gas-phase transition state leading from CH3CH2SH and cyclic OSiH2OSiH2OSiH2OSiH2 to CH3CH2SSiH2OSiH2OSiH2OSiH2OH, singlet path; second reactant: a molecular model of a siloxane ring of four Si; surface modeled: silica / ωB97X-D3(BJ) / H···S separation in the bond undergoing cleavage 1.79 Å / Mayer bond order (MBO) of the H–S bond being broken 0.42 / Si···O separation in the bond undergoing cleavage 1.80 Å / Mayer bond order (MBO) of the Si–O bond being broken 0.73 / length of the developing hydrogen–oxygen bond 1.10 Å / Mayer bond index for the forming H-O bond 0.56
the product complex of the gas-phase reaction CH3CH2SH + SiF(OSiH3)3 → HF + Si(OSiH3)3(SCH2CH3), singlet; second reactant: a molecular model of a fluoride; surface modeled: silica / ωB97X-D3(BJ) / H–S distance (bond broken in the reaction) 2.10 Å / Mayer bond order for the hydrogen–sulfur bond that undergoes cleavage in the reaction 0.15 / Si–F distance (bond broken in the reaction) 3.31 Å / Mayer bond order for the silicon–fluorine bond that undergoes cleavage in the reaction 0.06 / H-F bond distance (bond that forms during the reaction) 0.96 Å / bond order (Mayer) of the H–F bond formed on going from reactants to products 0.86
copper [Fm-3m, #225], H_i–S_Cu defect pair, supercell size: 108 sites / r2SCAN / H–S separation in the most stable configuration found 3.19 Å
gas-phase reaction CH3CH2SH + cyclo[CH2SiH2CH2SiH2] → CH3CH2SSiH2CH2SiH2CH3, second reactant: a molecular model of a carbosilane ring of two Si; surface modeled: a low-k organosilicate / ωB97X-D3(BJ) / distance in the product between the formerly bonded H and S atoms 4.80 Å / Mayer's bond order for the ruptured hydrogen-sulfur bond in the reaction product 0.00 / H-C distance in the product (new bond) 1.10 Å / Mayer bond order of the product's new hydrogen–carbon bond 0.93 / Si-S distance in the product (new bond) 2.13 Å / Mayer bond order of the product's new silicon–sulfur bond 1.12
gas-phase reaction CH3CH2SH + Si(OH)3(Si(OH)3) → SiH(OH)3 + Si(OH)3(SCH2CH3), second reactant: a molecular model of an oxygen vacancy, which is an Si-Si bond; surface modeled: silica / ωB97X-D3(BJ) / r(H–S) of the reacting bond in the first reactant 1.34 Å / H-S Mayer BO (reacting bond, reactant 1) 0.97 / second-reactant Si-Si bond length for the bond that reacts 2.32 Å / MBO of the reacting Si–Si bond in reactant 2 0.88 / partial atomic charge (Hirshfeld) on the reacting silicon of the second reactant 0.42 e
post-reaction complex in the gas-phase reaction of CH3CH2SH with Si(OCH3)(OSiH3)3 to give CH3OH and Si(OSiH3)3(SCH2CH3), singlet; second reactant: a molecular model of a methoxy group; surface modeled: silica / ωB97X-D3(BJ) / H–S distance (bond broken in the reaction) 2.45 Å / Mayer bond order for the hydrogen–sulfur bond that undergoes cleavage in the reaction 0.07 / Si–O distance (bond broken in the reaction) 3.11 Å / Mayer bond order for the silicon–oxygen bond that undergoes cleavage in the reaction 0.03 / H-O bond distance (bond that forms during the reaction) 0.97 Å / bond order (Mayer) of the H–O bond formed on going from reactants to products 0.93